Simulation summary

Calculations on Al(Ge) in YGe in Pnma (1 of 16 replaced) with DFT-HSE06 (remark: doubtful: it includes the strain energy of another functional's geometry) yield a substitution energy E_sub of 0.67 eV.

Calculations on Al₂In₂BAs₅ in R3m with MACE-MPA-0 (machine-learned potential) yield a ΔE_f of -0.08 eV atom⁻¹.